First-principles data

1. C on O's site with added H near the interface of amorphous Al2O3 on amorphous InGaZnO4, 6.3 Å into the amorphous InGaZnO4 from interface 2: DFT-HSE06 (remark: one site in one model; a metastable level; the glass itself may hold the carrier; includes a wider rearrangement of the stack; its depth differs with its charge; this method missed its lab check) +3/+2 CTL referenced to the VBM of amorphous InGaZnO4 1.92 eV, +2/+1 CTL referenced to the VBM of amorphous InGaZnO4 1.80 eV
2. interstitial O near the interface of amorphous SiO2 on amorphous InGaZnO4, 5.7 Å into the amorphous InGaZnO4 from interface 1, bonded to 1 In + 1 O + 1 Zn at charge +2, bonded to 2 Ga + 1 In + 1 Zn at charge -2: TASK (remark: one site in one model; a metastable level in HSE06; the defect moves or rebonds away from this site; the same calculation in HSE06 missed its lab check) 0/-1 CTL referenced to the VBM of amorphous InGaZnO4 1.10 eV
3. substitutional In on an Hf site near the amorphous HfO2/amorphous InGaZnO4 interface, interface 1, depth 5.7 Å into a-HfO2, 7 oxygen neighbors: DFT-HSE06 (remark: one site in one model; a metastable level; this method missed its lab check) 0/-1 CTL referenced to the VBM of amorphous InGaZnO4 1.13 eV, Ec − E(0/-1), amorphous InGaZnO4 1.50 eV, 0/-1 CTL referenced to the VBM of amorphous HfO2 0.71 eV, Ec − E(0/-1), amorphous HfO2 4.84 eV